Calculated properties

* orthorhombic Zn₂HfTiN₄ (Pmn2₁, No. 31): HSE06+D3 energy relative to competing phases 30 meV atom⁻¹
* KLiY2O4 (R3m): r2SCAN magnetization M 0.00 Bohr magnetons per atom
* HfZrO4 (P-1): r2SCAN volumetric mass density 7.92 g/cm³, E_coh per atom 7.67 eV atom⁻¹
* WSe2 with 30% WS2, doped with 10^19.7 cm⁻³ Nb, grown at 950 °C with anion share 0.7: VASP (PBEsol with hybrid band edges) (remark: in holes, at the solubility limit) base-10 logarithm of the doping limit per cm³ 20.61
* mixed H/As-terminated Si(111) (H:As = 2:1): PBEsol grafting reaction energy -0.155 eV per site
* lithium-doped ZnTe with a dopant concentration of 10^18.02 cm⁻³, grown at 550 °C and anion share 1: VASP (PBEsol) (remark: in holes, at the solubility limit) base-10 logarithm of the doping limit per cm³ 19.94
* cubic Y₃AsS₃ (Pm3̄m, No. 221): r2SCAN magnetization M 0.00 Bohr magnetons per atom
* orthorhombic YScAu (Pnma, No. 62): r2SCAN ΔE_f -0.73 eV atom⁻¹